HSE06 run on TaPt2 (I4/mmm), (110) surface, 9.5 Å film finished: calculated Eg = 0.00 eV